Simulation summary

r2SCAN+rVV10 predicts that the reaction Ru(tmm)(CO)3 → Ru(tmm)(CO)2* + CO* (Ru(tmm)(CO)3 = tricarbonyl(trimethylenemethane)ruthenium) at a full inhibitor layer of aniline (bound by aniline → C6H6N* + ½ H2; 3.9 per nm²) on clean Cu(100) (surface cell area 1.01 nm²) (remark: not checked against measurements; a surface atom is drawn up, over an unknown barrier; from a constrained structure, not a true saddle) has a transition-state energy (relative to the separated reactants) of 2.04 eV, an activation barrier (from the adsorbed state) of 2.67 eV and a shift of the transition-state energy by the inhibitor (inhibited less uninhibited surface, each at its best site) of 3.29 eV. transition-state theory on rev-vdW-DF2//r2SCAN+rVV10 gives the reaction [C5H7O2]* + Ru(cymene)(chd) → [C5H7O2]Ru(cymene)* + chd (Ru(cymene)(chd) = (1,3-cyclohexadiene)(p-cymene)ruthenium) at a full inhibitor layer of acetylacetone (enol) (bound by Hacac → C5H7O2* + ½ H2; 2.5 per nm²) on bare Ru(0001) (1.57 nm² cell, gas at 10 Pa) (remark: not checked against measurements; from a constrained structure, not a true saddle; other bonds change too; the products lie above the transition state; with estimated vibrations) a log10 of the net rate per site in s⁻¹, ignoring competing reactions (150 °C) of -25.2, a log10 of the net rate per site in s⁻¹, ignoring competing reactions (250 °C) of -20.0 and a log10 of the net rate per site in s⁻¹, ignoring competing reactions (350 °C) of -16.6. transition-state theory on rev-vdW-DF2//r2SCAN+rVV10 gives the reaction C7H5O2* + H* → PhCOOH at a full inhibitor layer of benzoic acid (bound by PhCOOH + OH* → C7H5O2* + H2O; 4.5 per nm²) on amorphous Al₂O₃ with 7.2×10¹⁴ OH/cm² (surface cell area 1.11 nm²) (remark: r2SCAN+rVV10 missed its lab check on layers' densities and losses; one patch of a glass that a learned potential made; the saddle may be that of another motion; the slab has a lower form) a log10 of the net rate per site in s⁻¹, ignoring competing reactions (150 °C) of -1.1, a log10 of the net rate per site in s⁻¹, ignoring competing reactions (250 °C) of 1.7, a log10 of the net rate per site in s⁻¹, ignoring competing reactions (350 °C) of 3.6 and a log10 of the net rate per site in s⁻¹, ignoring competing reactions (450 °C) of 5.0. transition-state theory on rev-vdW-DF2//r2SCAN+rVV10 predicts that dicarbonyl(cyclopentadienyl)(ethyl)ruthenium adsorbed on a full inhibitor layer of acetylacetone (enol) (bound by Hacac → C5H7O2* + ½ H2; 3.4 per nm²) on bare TiN(100) (1.78 nm² cell, gas at 10 Pa) (remark: not checked against measurements; its electronic state is in doubt; with estimated vibrations) has a log10 of the equilibrium fractional coverage by the intact molecule, ignoring reactions (250 °C) of -10.6. transition-state theory on r2SCAN+rVV10 predicts that dimethylbis(methylcyclopentadienyl)hafnium adsorbed on a full inhibitor layer of bis(dimethylamino)dimethylsilane (bound by SiMe2(NMe2)2 → SiC4H12N* + C2H6N*; 1.3 per nm²) on clean W(110) (supercell area 1.48 nm², p_gas = 10 Pa) (remark: not checked against measurements; with estimated vibrations) has a log10 of the equilibrium fractional coverage by the intact molecule, ignoring reactions (250 °C) of -8.7. transition-state theory on optB88-vdW//r2SCAN+rVV10 gives the reaction OH* + Si(OH)(OtBu)3 → C12H27O4Si* + H2O (Si(OH)(OtBu)3 = tris(tert-butoxy)(hydroxy)silane) at a full inhibitor layer of (dimethylamino)trimethylsilane (bound by SiMe3(NMe2) + H* → SiC3H9* + C2H7N; 2.8 per nm²) on amorphous SiO₂ with 4.1×10¹⁴ OH/cm² (supercell area 1.45 nm², p_gas = 10 Pa) (remark: not checked against measurements; one patch of a glass that a learned potential made; the slab has a lower form; with estimated vibrations) a log10 of the net rate per site in s⁻¹, ignoring competing reactions (150 °C) of -24.7, a log10 of the net rate per site in s⁻¹, ignoring competing reactions (250 °C) of -20.6 and a log10 of the net rate per site in s⁻¹, ignoring competing reactions (350 °C) of -17.8. transition-state theory on rev-vdW-DF2//r2SCAN+rVV10 predicts that the reaction Si(OH)(OtBu)3 → Si(OtBu)3* + OH* (Si(OH)(OtBu)3 = tris(tert-butoxy)(hydroxy)silane) at a full inhibitor layer of (dimethylamino)trimethylsilane (bound by SiMe3(NMe2) → SiC5H14N* + ½ H2; 2.0 per nm²) on bare Mo(110) (1.54 nm² cell, gas at 10 Pa) (remark: not checked against measurements; from a constrained structure, not a true saddle; the inhibitors move aside, over an unknown barrier; with estimated vibrations) has a Arrhenius activation energy of the reaction from the adsorbed state (250 °C) of 1.63 eV, a log10 of the rate constant of the reaction from the adsorbed state in s⁻¹ (250 °C) of -3.6 and a log10 of the reaction probability per collision (250 °C) of -18.0. rev-vdW-DF2//r2SCAN+rVV10 predicts that the reaction N-H* + MoO2Cl2 → N-MoO2Cl* + HCl at a full inhibitor layer of aniline (bound by aniline + NH2* → C6H6N* + NH3; 3.8 per nm²), less one molecule per cell, on aminated (001) surface of monoclinic HfO₂ with bridging NH₂ and OH densities of 3.8 and 3.8 nm⁻², respectively (surface cell area 1.06 nm²) (remark: not checked against measurements; the slab has a lower form) has a reaction energy (from the separated reactants to the adsorbed products) of -0.69 eV and a reaction energy (from the separated reactants to the separated products) of -0.13 eV. transition-state theory on optB88-vdW//r2SCAN+rVV10 gives the reaction O-H* + Si(nPr)(OMe)3 → O-Si(nPr)(OMe)2* + MeOH (Si(nPr)(OMe)3 = trimethoxy(propyl)silane) on β-Si₃N₄(0001) with mixed OH/NH termination (6.0 and 6.0 groups per nm², respectively) (supercell area 1.50 nm², p_gas = 10 Pa) (remark: r2SCAN+rVV10 missed its lab check on sticking probabilities; a lower path may exist; the slab has a lower form) a Arrhenius activation energy of the reaction from the adsorbed state (250 °C) of 1.16 eV, a log10 of the rate constant of the reaction from the adsorbed state in s⁻¹ (250 °C) of 0.5, a log10 of the reverse rate constant in s⁻¹ (250 °C) of 2.0 and a log10 of the reaction probability per collision (250 °C) of -8.2. transition-state theory on ωB97M-V//r2SCAN+rVV10 predicts that MoO2Cl2 adsorbed on a full inhibitor layer of ethanol (bound by EtOH + OH* → C2H5O* + H2O; 3.4 per nm²) on amorphous MoO₃ with 4.1 OH/nm² (model of the native oxide on Mo) (supercell area 1.46 nm², p_gas = 10 Pa) (remark: not checked against measurements; one patch of a glass that a learned potential made; with estimated vibrations) has a log10 of the equilibrium fractional coverage by the intact molecule, ignoring reactions (400 °C) of -8.6. transition-state theory on ωB97M-V//r2SCAN+rVV10 predicts that the reaction C2H5O* + H2 → EtOH + H* at a full inhibitor layer of ethanol (bound by EtOH + OH* → C2H5O* + H2O; 3.4 per nm²) on OH-terminated a-WO₃ (4.1 OH/nm²) as a model for tungsten native oxide (supercell area 1.46 nm², p_gas = 10 Pa) (remark: r2SCAN+rVV10 missed its lab check on layers' densities and losses; one patch of a glass that a learned potential made; the loss may only thin the layer) has a log10 of the net rate per site in s⁻¹, ignoring competing reactions (150 °C) of -22.4, a log10 of the net rate per site in s⁻¹, ignoring competing reactions (250 °C) of -17.6, a log10 of the net rate per site in s⁻¹, ignoring competing reactions (350 °C) of -14.4 and a log10 of the net rate per site in s⁻¹, ignoring competing reactions (450 °C) of -12.1. HSE06-D3(BJ)//r2SCAN+rVV10 gives the reaction MoCl5 → MoCl5* (in which the surface's Si-Si bond parts) on 2×1 reconstruction of Si(100) with one NH₂ and one H coadsorbed on each dimer and NH₂ at the same end of every dimer in a row (surface cell area 1.18 nm²) (remark: r2SCAN+rVV10 missed its lab check on barriers; includes a rearrangement of the surface; its electronic state is in doubt; the adsorbed molecule has a nearly broken bond) an activation barrier (from the adsorbed state) of 2.15 eV.